Calculated properties

PBEsol run on Mg2PbS3 (space group P3m1, No. 156) finished: E_form = -1.02 eV/atom
PBEsol run on B2Cd2Fe3 (space group Cmmm, No. 65) finished: average DOS within approximately ±0.2 eV of the Fermi level = 0.573 states/eV per atom, spin polarization near EF = -8.74 %, highest spin magnetic moment among all atomic sites = 2.624 μB
vdW-DF3-opt2 run on Au4Cu5Ta (space group C2/m, No. 12) finished: average DOS within approximately ±0.2 eV of the Fermi level = 0.312 states/eV per atom
HSE06 run on GeLi2S4Sn (space group Cm, No. 8) finished: atomic volume = 21.6 Å³ per atom
LDA run on Co6Ga5Ge (space group Cmmm, No. 65), ferromagnetic finished: calculated energy band gap = 0.00 eV
HSE06+BSE run on Pb2ZnO2Cl2 (space group C2/m), +3% biaxial strain in the (001) plane finished: index of refraction n at a wavelength of 589 nm accounting for electron-hole attraction = 2.422
PET-OMat-S (machine-learned potential) run on Ag2CoNiAl4 (space group P4mm), on the lattice of Ru2CoNiAl4 finished: Hill-averaged shear modulus GH = 59.00 GPa, Young's modulus (Voigt–Reuss–Hill average) = 160.9 GPa, single-crystal elastic constant C11 = 217.6 GPa, single-crystal elastic constant C12 = 193.7 GPa, single-crystal elastic constant C13 = 167.5 GPa, single-crystal elastic constant C33 = 283.1 GPa
PET-OMat-S (machine-learned potential) run on Ag2Si2U (space group P4/nmm, No. 129) finished: E_form = 0.08 eV/atom
PBE run on Mn21B6As2 (space group Fm-3m) finished: E_form = -0.18 eV/atom
PBEsol+U run on BrCl5Cs2Mn (space group I4mm, No. 107), parallel spin alignment finished: highest spin magnetic moment among all atomic sites = 3.089 μB
r2SCAN run on GaIn3S3Te (space group Pm, No. 6), (001) plane strained biaxially by +1% finished: d_max from Ga to its first coordination shell = 2.700 Å, out-of-plane strain ε⊥ for the (001) orientation = -0.321 %
r2SCAN run on CoCu7 (space group Fm-3m) (remark: not the ground state; doubtful) finished: atomic volume = 11.6 Å³ per atom